Task: estimate the DFT (PBEsol) result for a Zn atom occupying an Ag lattice site (Zn_{Ag}) in SnGaAg2Sr [I4mm] (1 in 10).
Answer: energy of substitution -0.1 eV

Task: estimate the r²SCAN+rVV10 result for the (100) surface of Co3Si [Cmcm] (9.3 Å film).
Answer: average DOS within approximately ±0.2 eV of the Fermi level 0.774 states/eV per atom, spin polarization ratio near the Fermi energy -41.17 % and largest on-site spin moment 1.889 Bohr magnetons

Task: estimate the PBEsol+D3 result for a 2D form of Ag2TeI6 [P-31m] (4 layers).
Answer: electron affinity χ 4.5 eV

Task: estimate the DFT (PBEsol) result for AgBa5 [P4/mmm].
Answer: volume per atom 49 Å³/atom

Task: estimate the r2SCAN meta-GGA result for LaHO2 [P2_1/m].
Answer: crystal density 5.335 g/cm3, mean NN distance 1.684 Å, a-axis lattice constant 4.443 Å, b-axis length 3.935 Å, c 6.413 Å and ∠(a, c) of the conventional cell 107.3 degrees
Experiment gives it a density of 5360 kg/m³ (monoclinic).

Task: estimate the HSE06 hybrid DFT result for Fe substituting for Rh in BaRh3B2 [P6/mmm] (1 in 18).
Answer: energy of substitution 2.6 eV

Q: What does r2SCAN meta-GGA give for ordered Cu2GeSTe1.5Se0.5 [P1]?
A: The volume per atom is 23 Å³/atom.

Q: What does r²SCAN+rVV10 give for a (100)-oriented Cu2Ni5Ti surface [I4/mmm] (3.6 Å film)?
A: The surface formation energy is 2.6 J/m2.

Q: What does revPBE0 give for an As atom occupying a Te lattice site (As_{Te}) (5-fold site) in RbCsTe3 [Cc] (1 in 18) (remark: doubtful)?
A: The computed largest spacing between adjacent energy levels near the Fermi level is 1.632 eV and the computed HOMO-LUMO energy gap ΔE_HL is 1.632 eV.

Task: estimate the PET-OMAD-S+D3(BJ) (machine-learned potential) result for ordered Ir2Te1.25S1.75 [P1].
Answer: formation enthalpy -0.2 eV/atom

Q: What does DFT (PBEsol) give for ZrV4Ru5 [P4/mmm] (remark: without LO-TO splitting)?
A: The highest optical phonon frequency at Γ is 287 cm^-1.

Task: estimate the HSE06 hybrid DFT result for a (010)-oriented Sc3AsTe3 surface [P2_1/m] (9.9 Å film) (remark: doubtful: this k-mesh is coarse for a metal).
Answer: electron affinity χ 4.8 eV